First-principles data

According to ωB97M-V/SMD//B3LYP-D4, Si–H bond cleavage by water, assisted by aqueous NH3, in SiH2(SiH3)-H (a cluster model of Si) (associative pathway, 3 additional explicit waters, etchant concentration 1 mol/L) (remark: this method missed its lab check; the change with temperature is unreliable) has a Gibbs energy barrier at 80 °C (largest rise from the reactants or any minimum reached first) of 101.6 kJ/mol and a log10 of the Eyring rate per bond in s⁻¹ (80 °C, 1 mol/L of etchant) of -2.2.
At the ωB97M-V/SMD//B3LYP-D4 level, the aqueous cleavage of the Si-N bond of Si(NH2)3-NHSi(CH3)3 (a cluster model of SiCN) by water (helped by H3PO4) (3 further explicit waters, etchant at 1 mol/L, associative path) (remark: this method missed its lab check; the change with temperature is unreliable; probably overstates the barrier, as another protonated group would leave first; another of the molecules may react from a side branch more easily; rough, as its top isn't a saddle; ωB97M-V's Si-N barriers are far below those from measured etch rates) shows a Gibbs energy barrier at 80 °C (largest rise from the reactants or any minimum reached first, even off the path) of 38.8 kJ/mol, a log10 of the Eyring rate per bond in s⁻¹ (80 °C, 1 mol/L of etchant) of 7.1, a Gibbs energy barrier at 160 °C (largest rise from the reactants or any minimum reached first, even off the path) of 36.4 kJ/mol and a log10 of the Eyring rate per bond in s⁻¹ (160 °C, 1 mol/L of etchant) of 8.6.
According to ωB97M-V/SMD//B3LYP-D4, the wet-etch step in which H3PO4 in water breaks the Si-O bond of the SiO2 cluster model Si(OH)3-OSi(OH)3 (associative pathway, 2 additional explicit waters, etchant concentration 1 mol/L) (remark: this method missed its lab check; the change with temperature is unreliable) has a Gibbs energy barrier at 80 °C (largest rise from the reactants or any minimum reached first) of 79.5 kJ/mol, a log10 of the Eyring rate per bond in s⁻¹ (80 °C, 1 mol/L of etchant) of 1.1, a Gibbs energy barrier at 160 °C (largest rise from the reactants or any minimum reached first) of 95.4 kJ/mol and a log10 of the Eyring rate per bond in s⁻¹ (160 °C, 1 mol/L of etchant) of 1.4.
According to ωB97M-V/SMD//B3LYP-D4, the In-P bond-breaking step in wet etching of InP (modeled by the In(OH)2(H2O)-PH2 cluster) by liquid water (microsolvated by 4 additional waters, hydrolysis in pure water) (remark: this method missed its lab check; the change with temperature is unreliable; the metal has fewer neighbors than in many solids, so may react far more easily than its film; the metal may hold too few waters; ωB97M-V's barriers on metals are below measured ones) has a Gibbs energy barrier at 80 °C (largest rise from the reactants or any minimum reached first) of 102.5 kJ/mol, a log10 of the Eyring rate per bond in s⁻¹ (80 °C, in pure water) of -2.3 and a log10 of the Eyring rate per bond in s⁻¹ (160 °C, in pure water) of -1.6.
According to ωB97M-V/SMD//B3LYP-D4, the aqueous oxidation of the Si-Si bond of SiH(SiH3)2-SiH3 (a cluster model of silicon) by H2O2 (no further explicit waters, etchant at 1 mol/L, one-step oxidation) (remark: this method missed its lab check; the change with temperature is unreliable) has a Gibbs energy barrier at 80 °C (largest rise from the reactants or any minimum reached first) of 167.4 kJ/mol and a log10 of the Eyring rate per bond in s⁻¹ (80 °C, 1 mol/L of etchant) of -11.9.
At the ωB97M-V/SMD//B3LYP-D4 level, the aqueous cleavage of the Ge-Si bond of GeH2(SiH3)-SiH3 (a cluster model of SiGe) by water (6 further explicit waters, in pure water, direct path with no adduct) (remark: this method missed its lab check; the change with temperature is unreliable; rough, as its top isn't a saddle; ωB97M-V's barriers for Ge and SiGe are far above those from measured etch rates) shows a Gibbs energy barrier at 80 °C (largest rise from the reactants or any minimum reached first) of 200.8 kJ/mol, a log10 of the Eyring rate per bond in s⁻¹ (80 °C, in pure water) of -16.8, a Gibbs energy barrier at 160 °C (largest rise from the reactants or any minimum reached first) of 214.9 kJ/mol and a log10 of the Eyring rate per bond in s⁻¹ (160 °C, in pure water) of -13.0.
According to ωB97M-V/SMD//B3LYP-D4, the wet-etch reaction in which aqueous OH⁻ breaks the Si-Si bond of silicon modeled as a Si(SiH3)F2-SiH3 cluster (associative pathway, 2 additional explicit waters, etchant concentration 1 mol/L) (remark: this method missed its lab check; the change with temperature is unreliable) has a Gibbs energy barrier at 80 °C (largest rise from the reactants or any minimum reached first) of 43.9 kJ/mol and a log10 of the Eyring rate per bond in s⁻¹ (80 °C, 1 mol/L of etchant) of 6.4.
At the ωB97M-V/SMD//B3LYP-D4 level, the aqueous-phase HF attack that cleaves the Y–O bond of the Y-silicate model cluster Y(OH)2(H2O)-OSi(OH)3 (pathway with the entering group first bound to the metal, at 1 M etchant with 3 more explicit waters) (remark: this method missed its lab check; the change with temperature is unreliable; the metal has fewer neighbors than in many solids, so may react far more easily than its film; the metal may hold too few waters; ωB97M-V's barriers on metals are below measured ones; forms with a further bridge, which can be much lower, were left out) shows a Gibbs energy barrier at 80 °C (largest rise from the reactants or any minimum reached first) of 37.3 kJ/mol and a log10 of the Eyring rate per bond in s⁻¹ (80 °C, 1 mol/L of etchant) of 7.3.
According to ωB97M-V/SMD//B3LYP-D4, the wet-etch scission of the Si-Si bond of the Si-rich SiN_x model cluster SiH2(NH2)-SiH3 by OH⁻ (associative pathway, 3 additional explicit waters, etchant concentration 1 mol/L) (remark: this method missed its lab check; the change with temperature is unreliable) has a Gibbs energy barrier at 80 °C (largest rise from the reactants or any minimum reached first) of 47.6 kJ/mol and a log10 of the Eyring rate per bond in s⁻¹ (80 °C, 1 mol/L of etchant) of 5.8.
At the ωB97M-V/SMD//B3LYP-D4 level, Si-H bond oxidation by H2O2 in aqueous solution, SiH2(NH2)-H cluster model of hydrogen-rich nitride or polysilazane (with 3 extra water molecules treated explicitly, 1 mol L⁻¹ etchant, oxidation via a multistep mechanism) (remark: this method missed its lab check; the change with temperature is unreliable; probably overstates the barrier, as another protonated group would leave first; probably too high, as this functional overestimates saddles with a long O-O bond) shows a Gibbs energy barrier at 80 °C (largest rise from the reactants or any minimum reached first) of 98.6 kJ/mol and a log10 of the Eyring rate per bond in s⁻¹ (80 °C, 1 mol/L of etchant) of -1.7.
At the ωB97M-V/SMD//B3LYP-D4 level, aqueous-phase H2SO5 oxidation of the Si-H bond in SiF3-H (3 extra waters included explicitly, relative to the preassociated etchant at 1 M, multistep oxidation path) (remark: this method missed its lab check; the change with temperature is unreliable) shows a Gibbs energy barrier at 80 °C (largest rise from the reactants or any minimum reached first) of 113.4 kJ/mol, a log10 of the Eyring rate per bond in s⁻¹ (80 °C, 1 mol/L of preassociated etchant) of -3.9, a Gibbs energy barrier at 130 °C (largest rise from the reactants or any minimum reached first) of 122.4 kJ/mol and a log10 of the Eyring rate per bond in s⁻¹ (130 °C, 1 mol/L of preassociated etchant) of -2.9.
At the ωB97M-V/SMD//B3LYP-D4 level, the aqueous cleavage of the Ga-O bond of Ga(OH)2(H2O)-OZn(OH)(H2O)2 (a cluster model of an oxide of In, Ga, Zn or Sn, such as IGZO or ITO) by water (microsolvated by 3 additional waters, hydrolysis in pure water) (remark: this method missed its lab check; the change with temperature is unreliable; the metal has fewer neighbors than in many solids, so may react far more easily than its film; the metal may hold too few waters; ωB97M-V's barriers on metals are below measured ones; forms with a further bridge, which can be much lower, were left out) shows a Gibbs energy barrier at 80 °C (largest rise from the reactants or any minimum reached first) of 34.0 kJ/mol, a log10 of the Eyring rate per bond in s⁻¹ (80 °C, in pure water) of 7.8, a Gibbs energy barrier at 160 °C (largest rise from the reactants or any minimum reached first) of 45.7 kJ/mol and a log10 of the Eyring rate per bond in s⁻¹ (160 °C, in pure water) of 7.4.
At the ωB97M-V/SMD//B3LYP-D4 level, the aqueous oxidation of the Ge-H bond of GeH2(SiH3)-H (a SiGe cluster model) by peracetic acid with HF (3 extra waters included explicitly, relative to the preassociated etchant at 1 M, single-step oxidation path) (remark: this method missed its lab check; the change with temperature is unreliable; B3LYP-D4 and ωB97M-V disagree, so the saddle may be misplaced; probably too high, as this functional overestimates saddles with a long O-O bond; ωB97M-V's barriers for Ge and SiGe are far above those from measured etch rates) shows a Gibbs energy barrier at 80 °C (largest rise from the reactants or any minimum reached first) of 138.7 kJ/mol and a log10 of the Eyring rate per bond in s⁻¹ (80 °C, 1 mol/L of preassociated etchant) of -7.6.
According to ωB97M-V/SMD//B3LYP-D4, Si–H bond cleavage by water, assisted by aqueous H3PO4, in Si(SiH3)2F-H (a cluster model of Si) (associative pathway, 3 additional explicit waters, etchant concentration 1 mol/L) (remark: this method missed its lab check; the change with temperature is unreliable) has a Gibbs energy barrier at 80 °C (largest rise from the reactants or any minimum reached first) of 97.3 kJ/mol, a log10 of the Eyring rate per bond in s⁻¹ (80 °C, 1 mol/L of etchant) of -1.5, a Gibbs energy barrier at 160 °C (largest rise from the reactants or any minimum reached first) of 113.2 kJ/mol and a log10 of the Eyring rate per bond in s⁻¹ (160 °C, 1 mol/L of etchant) of -0.7.
At the ωB97M-V/SMD//B3LYP-D4 level, the wet-etch step in which H3PO4 and H3O⁺ in water jointly break the Si-O bond of the SiO2 cluster model Si(OH)3-OSiH3 (3 extra explicit H2O, [preassociated etchant] = 1 M, associative mechanism) (remark: this method missed its lab check; the change with temperature is unreliable; a lower path may exist) shows a Gibbs energy barrier at 80 °C (largest rise from the reactants or any minimum reached first) of 87.8 kJ/mol, a log10 of the Eyring rate per bond in s⁻¹ (80 °C, 1 mol/L of preassociated etchant) of -0.1, a Gibbs energy barrier at 160 °C (largest rise from the reactants or any minimum reached first) of 105.8 kJ/mol and a log10 of the Eyring rate per bond in s⁻¹ (160 °C, 1 mol/L of preassociated etchant) of 0.2.
According to ωB97M-V/SMD//B3LYP-D4, the aqueous cleavage of the Si-Si bond of Si(OH)-Si at a corner of a ten-atom cage cut from silicon and capped with H, as on a (111) face (a cluster model of silicon) by F⁻ with NH4⁺ (3 further explicit waters, etchant at 1 mol/L, its parts already together, associative path) (remark: this method missed its lab check; the change with temperature is unreliable) has a Gibbs energy barrier at 80 °C (largest rise from the reactants or any minimum reached first) of 79.2 kJ/mol and a log10 of the Eyring rate per bond in s⁻¹ (80 °C, 1 mol/L of preassociated etchant) of 1.2.
According to ωB97M-V/SMD//B3LYP-D4, the aqueous cleavage of the Si-P bond of SiH2(OH)-PH2 (a cluster model of phosphorus-doped silicon) by OH⁻ with N(CH3)4⁺ (3 further explicit waters, etchant at 1 mol/L, its parts already together, associative path) (remark: this method missed its lab check; the change with temperature is unreliable) has a Gibbs energy barrier at 80 °C (largest rise from the reactants or any minimum reached first) of 54.9 kJ/mol and a log10 of the Eyring rate per bond in s⁻¹ (80 °C, 1 mol/L of preassociated etchant) of 4.7.
According to ωB97M-V/SMD//B3LYP-D4, the aqueous cleavage of the Ge-O bond of Ge(OGeH3)2(OH)-OGeH3 (a cluster model of GeO2) by H3PO4 (3 further explicit waters, etchant at 1 mol/L, associative path) (remark: this method missed its lab check; the change with temperature is unreliable) has a Gibbs energy barrier at 80 °C (largest rise from the reactants or any minimum reached first) of 54.7 kJ/mol, a log10 of the Eyring rate per bond in s⁻¹ (80 °C, 1 mol/L of etchant) of 4.8, a Gibbs energy barrier at 160 °C (largest rise from the reactants or any minimum reached first) of 75.3 kJ/mol and a log10 of the Eyring rate per bond in s⁻¹ (160 °C, 1 mol/L of etchant) of 3.9.
According to ωB97M-V/SMD//B3LYP-D4, the aqueous cleavage of the Si-H bond of Si(OSiH3)(SiH3)2-H (a cluster model of silicon's native oxide) by HF with H3O⁺ (3 further explicit waters, etchant at 1 mol/L, its parts already together, associative path) (remark: this method missed its lab check; the change with temperature is unreliable) has a Gibbs energy barrier at 80 °C (largest rise from the reactants or any minimum reached first) of 92.7 kJ/mol and a log10 of the Eyring rate per bond in s⁻¹ (80 °C, 1 mol/L of preassociated etchant) of -0.8.
At the ωB97M-V/SMD//B3LYP-D4 level, Si-Br bond cleavage in Si(SiH3)3-Br (cluster model of halogen-etched Si) by aqueous HF2⁻ (1 extra explicit H2O, 1 M etchant, associative mechanism) (remark: this method missed its lab check; the change with temperature is unreliable; rough, as its top isn't a saddle; with so few waters the barrier may be far off) shows a Gibbs energy barrier at 80 °C (largest rise from the reactants or any minimum reached first) of 38.1 kJ/mol and a log10 of the Eyring rate per bond in s⁻¹ (80 °C, 1 mol/L of etchant) of 7.2.
According to ωB97M-V/SMD//B3LYP-D4, the aqueous cleavage of the Si-Ge bond of Si(GeH3)3-GeH3 (a cluster model of SiGe) by HF2⁻ with NH4⁺ (3 further explicit waters, etchant at 1 mol/L, its parts already together, direct path with no adduct) (remark: this method missed its lab check; the change with temperature is unreliable; ωB97M-V's barriers for Ge and SiGe are far above those from measured etch rates) has a Gibbs energy barrier at 80 °C (largest rise from the reactants or any minimum reached first) of 119.1 kJ/mol and a log10 of the Eyring rate per bond in s⁻¹ (80 °C, 1 mol/L of preassociated etchant) of -4.7.
At the ωB97M-V/SMD//B3LYP-D4 level, aqueous H3PO4 attack breaking the Si-O bond at Si(CH3)2-O in the low-κ organosilicate ring model Si(CH3)2O(SiH2O) (associative pathway, 3 additional explicit waters, etchant concentration 1 mol/L) (remark: this method missed its lab check; the change with temperature is unreliable) shows a Gibbs energy barrier at 80 °C (largest rise from the reactants or any minimum reached first) of 64.2 kJ/mol, a log10 of the Eyring rate per bond in s⁻¹ (80 °C, 1 mol/L of etchant) of 3.4, a Gibbs energy barrier at 160 °C (largest rise from the reactants or any minimum reached first) of 80.1 kJ/mol and a log10 of the Eyring rate per bond in s⁻¹ (160 °C, 1 mol/L of etchant) of 3.3.
At the ωB97M-V/SMD//B3LYP-D4 level, F⁻-induced Si–Si bond scission in the silicon model cluster Si(SiH3)(OH)2–SiH3 in water (associative pathway, 4 additional explicit waters, etchant concentration 1 mol/L) (remark: this method missed its lab check; the change with temperature is unreliable) shows a Gibbs energy barrier at 80 °C (largest rise from the reactants or any minimum reached first) of 49.6 kJ/mol and a log10 of the Eyring rate per bond in s⁻¹ (80 °C, 1 mol/L of etchant) of 5.5.
According to ωB97M-V/SMD//B3LYP-D4, the wet-etch step in which HCl in water breaks the In-N bond of the InN cluster model InF2(H2O)-NHIn(OH)2(H2O) (microsolvated by 3 additional H2O, c(preassociated etchant) = 1 mol/L, entering ligand first adds to the metal center) (remark: this method missed its lab check; the change with temperature is unreliable; the metal has fewer neighbors than in many solids, so may react far more easily than its film; the metal may hold too few waters; ωB97M-V's barriers on metals are below measured ones; forms with a further bridge, which can be much lower, were left out) has a Gibbs energy barrier at 80 °C (largest rise from the reactants or any minimum reached first) of 77.1 kJ/mol and a log10 of the Eyring rate per bond in s⁻¹ (80 °C, 1 mol/L of preassociated etchant) of 1.5.
At the ωB97M-V/SMD//B3LYP-D4 level, Si–O bond cleavage in Si(OSiH3)2(OH)-OH (a cluster model of SiO2) by H2F3⁻ in aqueous solution (associative pathway, 3 additional explicit waters, etchant concentration 1 mol/L) (remark: this method missed its lab check; the change with temperature is unreliable) shows a Gibbs energy barrier at 80 °C (largest rise from the reactants or any minimum reached first) of 57.4 kJ/mol and a log10 of the Eyring rate per bond in s⁻¹ (80 °C, 1 mol/L of etchant) of 4.4.
According to ωB97M-V/SMD//B3LYP-D4, Si nitride Si-N scission by HF (Si(NH2)2(OH)-NHSiH3 cluster, aqueous phase) (associative pathway, 2 additional explicit waters, etchant concentration 1 mol/L) (remark: this method missed its lab check; the change with temperature is unreliable; probably overstates the barrier, as another protonated group would leave first; a deeper minimum may come first, from which it would be higher; ωB97M-V's Si-N barriers are far below those from measured etch rates) has a Gibbs energy barrier at 80 °C (largest rise from the reactants or any minimum reached first) of 51.3 kJ/mol and a log10 of the Eyring rate per bond in s⁻¹ (80 °C, 1 mol/L of etchant) of 5.3.
According to ωB97M-V/SMD//B3LYP-D4, aqueous H3PO4 attack on the Si-O bond of the Si(OH)-O corner site of a Si4O6 cage whose remaining corners carry H (model of SiO2) (associative pathway, 3 additional explicit waters, etchant concentration 1 mol/L) (remark: this method missed its lab check; the change with temperature is unreliable) has a Gibbs energy barrier at 80 °C (largest rise from the reactants or any minimum reached first) of 70.5 kJ/mol, a log10 of the Eyring rate per bond in s⁻¹ (80 °C, 1 mol/L of etchant) of 2.4, a Gibbs energy barrier at 160 °C (largest rise from the reactants or any minimum reached first) of 88.5 kJ/mol and a log10 of the Eyring rate per bond in s⁻¹ (160 °C, 1 mol/L of etchant) of 2.3.
According to ωB97M-V/SMD//B3LYP-D4, the aqueous cleavage of the Si-As bond of SiF3-AsH2 (a cluster model of arsenic-doped silicon) by water (3 further explicit waters, in pure water, associative path) (remark: this method missed its lab check; the change with temperature is unreliable) has a Gibbs energy barrier at 80 °C (largest rise from the reactants or any minimum reached first) of 64.6 kJ/mol, a log10 of the Eyring rate per bond in s⁻¹ (80 °C, in pure water) of 3.3, a Gibbs energy barrier at 160 °C (largest rise from the reactants or any minimum reached first) of 77.9 kJ/mol and a log10 of the Eyring rate per bond in s⁻¹ (160 °C, in pure water) of 3.6.
According to ωB97M-V/SMD//B3LYP-D4, the aqueous cleavage of the Hf-O bond of Hf(OH)2F-OHf(OH)3 (a cluster model of HfO2) by H2O2 (keeping its O-O bond) (3 further explicit waters, etchant at 1 mol/L, a path on which the metal first binds the new group) (remark: this method missed its lab check; the change with temperature is unreliable; the metal has fewer neighbors than in many solids, so may react far more easily than its film; the metal may hold too few waters; ωB97M-V's barriers on metals are below measured ones; forms with a further bridge, which can be much lower, were left out) has a Gibbs energy barrier at 80 °C (largest rise from the reactants or any minimum reached first) of 65.2 kJ/mol and a log10 of the Eyring rate per bond in s⁻¹ (80 °C, 1 mol/L of etchant) of 3.2.
At the ωB97M-V/SMD//B3LYP-D4 level, the aqueous cleavage of the Ga-N bond of Ga(OH)2(H2O)-NHGa(OH)2(H2O) (a cluster model of GaN) by acetic acid (3 further explicit waters, etchant at 1 mol/L, a path on which the metal first binds the new group) (remark: this method missed its lab check; the change with temperature is unreliable; the metal has fewer neighbors than in many solids, so may react far more easily than its film; the metal may hold too few waters; ωB97M-V's barriers on metals are below measured ones; forms with a further bridge, which can be much lower, were left out) shows a Gibbs energy barrier at 80 °C (largest rise from the reactants or any minimum reached first) of 55.8 kJ/mol and a log10 of the Eyring rate per bond in s⁻¹ (80 °C, 1 mol/L of etchant) of 4.6.
At the ωB97M-V/SMD//B3LYP-D4 level, the reaction in which HF2⁻ cleaves the B–O bond of the borosilicate glass model fragment B(OH)2-OSi(OH)3 in an aqueous medium (associative pathway, 6 additional explicit waters, etchant concentration 1 mol/L) (remark: this method missed its lab check; the change with temperature is unreliable) shows a Gibbs energy barrier at 80 °C (largest rise from the reactants or any minimum reached first) of 44.8 kJ/mol and a log10 of the Eyring rate per bond in s⁻¹ (80 °C, 1 mol/L of etchant) of 6.2.
According to ωB97M-V/SMD//B3LYP-D4, the Si-O bond-breaking step in wet etching of SiO2 (modeled by the Si(OSiH3)F2-OSiH3 cluster) by liquid water (pure water, 4 explicit water molecules added, via the associative pathway) (remark: this method missed its lab check; the change with temperature is unreliable) has a Gibbs energy barrier at 80 °C (largest rise from the reactants or any minimum reached first) of 57.1 kJ/mol, a log10 of the Eyring rate per bond in s⁻¹ (80 °C, in pure water) of 4.4, a Gibbs energy barrier at 160 °C (largest rise from the reactants or any minimum reached first) of 74.2 kJ/mol and a log10 of the Eyring rate per bond in s⁻¹ (160 °C, in pure water) of 4.0.